CrB-type tantalum monoboride, +0.75% uniaxial strain parallel to [001]
functional: DFT (LDA)
electronic density of states near the Fermi level (within about 0.2 eV): 0.212 states/eV per atom
mean Fermi velocity ⟨vF⟩: 6.470 10⁵ m/s

1T-palladium diselenide [P-3m1], pressurized to 4 GPa
functional: DFT (LDA)
electronic density of states near the Fermi level (within about 0.2 eV): 0.405 states/eV per atom
mean Fermi velocity ⟨vF⟩: 6.144 10⁵ m/s

VFeB2 [Amm2], pressurized to 10 GPa
functional: SOGGA11
electronic density of states near the Fermi level (within about 0.2 eV): 0.622 states/eV per atom
mean Fermi velocity ⟨vF⟩: 2.771 10⁵ m/s
spin polarization near the Fermi level: -14.14 %
maximum site-projected spin moment: 1.496 μB

CdCu [P4/mmm]
functional: DFT-PBEsol
electronic density of states near the Fermi level (within about 0.2 eV): 0.253 states/eV per atom
mean Fermi velocity ⟨vF⟩: 13.75 10⁵ m/s

FeNi5 [P-6m2]
functional: DFT-r2SCAN
electronic density of states near the Fermi level (within about 0.2 eV): 1.042 states/eV per atom
spin polarization near the Fermi level: -72.88 %
maximum site-projected spin moment: 2.832 μB

RuCu8 [I4/mmm]
functional: DFT-PBEsol
electronic density of states near the Fermi level (within about 0.2 eV): 0.692 states/eV per atom

MgRh5 [R32], +2.4% biaxial strain in (0001), no Poisson relaxation
functional: DFT-PBEsol
electronic density of states near the Fermi level (within about 0.2 eV): 1.513 states/eV per atom
total energy per atom referenced to zero strain: 24.36 meV per atom
mean biaxial stress (tension positive): 10.83 GPa

MgRh2In [Fm-3m]
functional: AM05
electronic density of states near the Fermi level (within about 0.2 eV): 0.344 states/eV per atom
mean Fermi velocity ⟨vF⟩: 6.742 10⁵ m/s

Sn5Pb3Si2 [Cm], lattice parameters set to Sn5Ge3Si2 values
functional: DFT-HSE06
electronic density of states near the Fermi level (within about 0.2 eV): 0.021 states/eV per atom

K2TiRuC6 [Fm-3m]
functional: BLYP
electronic density of states near the Fermi level (within about 0.2 eV): 0.529 states/eV per atom

TiMo2Pt [F-43m]
functional: TPSS
electronic density of states near the Fermi level (within about 0.2 eV): 1.423 states/eV per atom
mean Fermi velocity ⟨vF⟩: 2.450 10⁵ m/s

GeSi8C [R3m]
functional: r²SCAN+SOC
electronic density of states near the Fermi level (within about 0.2 eV): 0.041 states/eV per atom

ZrPS [P4/nmm]
functional: DFT-HSE06
electronic density of states near the Fermi level (within about 0.2 eV): 0.252 states/eV per atom

BaRhAl2 [R-3m]
functional: HSE12s
electronic density of states near the Fermi level (within about 0.2 eV): 0.661 states/eV per atom
mean Fermi velocity ⟨vF⟩: 5.074 10⁵ m/s

ZrSnSe4 [C2/m], lattice parameters set to ZrTiSe4 values
functional: DFT-r2SCAN
electronic density of states near the Fermi level (within about 0.2 eV): 0.159 states/eV per atom

Nb4MoAl [P4/mmm]
functional: HISS
electronic density of states near the Fermi level (within about 0.2 eV): 0.487 states/eV per atom

W3Ta2C5 [P-6m2], lattice parameters set to W3Mo2C5 values
functional: DFT-PBEsol
electronic density of states near the Fermi level (within about 0.2 eV): 0.392 states/eV per atom

AuSi [Immm], lattice parameters set to CuSi values
functional: DFT (LDA)
electronic density of states near the Fermi level (within about 0.2 eV): 0.186 states/eV per atom
mean Fermi velocity ⟨vF⟩: 8.843 10⁵ m/s

Pd2InCu3 [P4/mmm], on the lattice of Pd2AgCu3
functional: BEEF-vdW
electronic density of states near the Fermi level (within about 0.2 eV): 0.325 states/eV per atom

Y2ZrInO [P4/mmm]
functional: AM05
electronic density of states near the Fermi level (within about 0.2 eV): 0.663 states/eV per atom

Co2Al3 [I4/mmm]
functional: DFT-HSE06
electronic density of states near the Fermi level (within about 0.2 eV): 0.201 states/eV per atom
spin polarization near the Fermi level: 32.40 %
arithmetic mean of the Voigt and Reuss shear moduli: 88.42 GPa
isotropic Young's modulus in the Voigt–Reuss–Hill (VRH) scheme: 221.3 GPa
elastic modulus C11: 242.3 GPa
elastic modulus C12: 113.5 GPa

Nb3B4 [Immm], biaxially strained by -2.4% in the (100) plane
functional: WC
electronic density of states near the Fermi level (within about 0.2 eV): 0.279 states/eV per atom

Sr2Au3Ge [R-3m]
functional: SCAN
electronic density of states near the Fermi level (within about 0.2 eV): 0.377 states/eV per atom

PdSbAs [Pmn21], biaxially strained by +1.6% in the (001) plane
functional: optB88-vdW
electronic density of states near the Fermi level (within about 0.2 eV): 0.444 states/eV per atom
total energy per atom referenced to zero strain: 5.593 meV per atom
mean biaxial stress (tension positive): 2.457 GPa